[SCAN] ScHg2Se3F (#187): mean density of states in a window of roughly ±0.2 eV centred on EF = 0.088 states/eV per atom
[rev-vdW-DF2] Ge2InSbTe5 (#164), (0001) in-plane biaxial strain of +1.6%: mean density of states in a window of roughly ±0.4 eV centred on EF = 0.250 states/eV per atom, elastic strain energy = 3.380 meV atom⁻¹, average of the two in-plane principal stresses (tension taken as positive) = 1.132 GPa
[PBE+D3(BJ)] InAlAsSb (P3m1), on the lattice of InAlPSb: elastic tensor component C33 = 130.2 GPa, elastic tensor component C44 = 19.84 GPa, νH = 0.329, longitudinal sound velocity vl (polycrystalline) = 4.474 km/s, speed of sound (shear waves, polycrystal) = 2.260 km/s, ΘD (elastic) = 250.0 K
[GGA-PBEsol] MgZnO2 (#12): length of lattice vector a = 5.198 angstrom, b = 8.995 angstrom, c-axis lattice parameter = 5.205 angstrom, mass density = 5.292 g cm⁻³, mean nearest-neighbour distance = 2.104 angstrom, β (conventional cell) = 109.7 degrees